Calculated properties

Co on Mo's site beside O on S's site in free-standing monolayer 2H-MoS2; HSE06; preferred charge state when the Fermi level lies at the middle of the band gap: 0.00 e; most positive thermodynamically stable charge: 1 e; lowest stable charge state: -1 e